Simulation summary

## Ru(0001), with a quarter layer of O in hcp hollows (2×2), Cl atom (bonded to Si, and to Ru of the surface; Cl-Si 2.39 Å, Cl-surface Ru 2.41 Å; one of 2 alike) of intact adsorbed Si2Cl6, coverage 0.99 per nm²
PBEsol ΔSCF on r2SCAN+rVV10 geometries results
remark: its lab check passed, but had no case like this; at best metastable, as a reacted form is lower
Cl 2p3/2 core-level binding energy (CLBE, Fermi-level reference, aligned to one measured peak): 198.36 eV